DFT results

CuNbO3 [C2/m], +3% uniaxial strain along [100] / r²SCAN / calculated bandgap 1.23 eV; vs expt.: unstrained CuNbO3 (monoclinic, C2/m): band gap 2.0 eV
triclinic Cd3Hg5O8 [P1, no. 1], at 4 GPa / GW (G0W0 from r2SCAN) / calculated bandgap 1.45 eV
orthorhombic Sn3GeO8 [Immm, no. 71], using the V3GeO8 cell parameters / r2SCAN-L / calculated bandgap 3.33 eV
orthorhombic Ag2O3 [Fdd2, no. 43], +2% biaxial strain in (100), no Poisson relaxation / evGW@r2SCAN / calculated bandgap 1.47 eV